| Formula | Space group | Functional | Remark | net magnetization [Bohr magnetons per atom] |
|---|---|---|---|---|
| Ba2YNbO6 | Fm-3m | r2SCAN meta-GGA | - | 0.00 |
| Rb3Co3F14 | C2/m | r²SCAN+U | the magnetic order is undecided | 0.10 |
| B2O3 | Cmcm | r2SCAN meta-GGA | - | 0.00 |
| Fe2NiRh | P4/mmm | r2SCAN meta-GGA | - | 1.99 |